r2SCAN+rVV10 run on AgHgBr3 (Cc) finished: shear modulus = 5 GPa, Young's modulus = 13 GPa
hybrid DFT (HSE06) run on LiTl2Br3 (Cmcm) finished: calculated band gap = 3.34 eV